Formula  Symmetry  Theory  450 nm reflectance [%]  550 nm reflectance [%]  633 nm reflectance [%]  650 nm reflectance [%]
trigonal Eu3O5H4  P-3m1  r2SCAN+rVV10  9  11  11  11
hexagonal Ti3N2S  P63/mmc  r2SCAN  57  73  77  78
tetragonal RhSc2Si2  P4/mbm  r2SCAN  50  47  44  44
tetragonal In2YSr  P4/mmm  r2SCAN  59  63  60  60
monoclinic Ga2Cu2Pt  C2/m  r2SCAN  58  58  62  63
tetragonal CuPt2ScLa  I-4m2  r2SCAN  42  44  45  45
monoclinic Sn4Pt3  C2/m  r2SCAN  57  56  57  58
tetragonal Ga8Ni4Mg  I4/mmm  r2SCAN  54  54  59  60
LaIrGeO  P4/nmm  r2SCAN  38  43  47  46
tetragonal Cu4Ca2AsP3  P-4m2  r2SCAN  38  31  37  41
MgZn2-type Mn2Th  -  r2SCAN  62  63  64  64
tetragonal ZrMg3  P4/nmm  r2SCAN  75  80  79  79
tetragonal Ir2FeCr  P4/mmm  r2SCAN  62  66  67  66
tetragonal Al3TiHf12  P4/mmm  r2SCAN  56  58  59  60
hexagonal AlAuHf4C2  P-6m2  r2SCAN  38  43  46  48
monoclinic BiLa3NSe  P21/m  r2SCAN+rVV10  31  30  30  30
orthorhombic Ir3ZrHf2  Cmmm  r2SCAN  41  47  57  59
tetragonal GaAu5Mg  P4/mmm  r2SCAN  65  79  82  82
orthorhombic GaCu4Ge  Imma  r2SCAN  59  60  67  70
inverse perovskite InTi3C  -  r2SCAN  61  50  47  47
hexagonal ZrHfCTe  P63mc  r2SCAN  35  42  49  51
orthorhombic MoWC2  Pmm2  r2SCAN  51  47  45  45
monoclinic Zn2Rh4Ba3  C2/m  r2SCAN  50  49  53  54
tetragonal In5CuLa  P4/mmm  r2SCAN  64  72  73  73